DFT results

Compound, Space group, System, Theory, Remark, Result
"Zn₂SnO₄ (P₄₁₂₂):Sb_Sn 25%, 3.1×10²¹ cm⁻³", -, "neutral dopants arranged periodically, fixed undoped r2SCAN cell, without spin-orbit interaction", DFT (r2SCAN), the same calculation in HSE06 missed its lab check, computed ΔEg on doping (host-like band edges) -0.237 eV
HfZrO₄, Pc, "C_{O}-Hᵢ, at an O site coordinated by 1 Hf and 2 Zr (mean distance 2.11 Å), magnetic moment 0 μB in charge state +1 and 1 μB in charge state 0", HISS, a lower electronic state was found; one charge is never the lowest (negative U); one vibration describes it poorly; the host also self-traps holes; such values missed their lab check, emission bandwidth at 0 K for hole capture by a center of charge 0 0.49 eV